Task: estimate the r2SCAN+rVV10 result for the reaction SiCl2(g) + H* → SiHCl2* (insertion in a surface bond) at a surface Si atom on H-covered Si(110) (1.25 nm² cell).
Answer: length of the new Si-Si bond in the product 2.37 Å and length of the new Si-H bond in the product 1.48 Å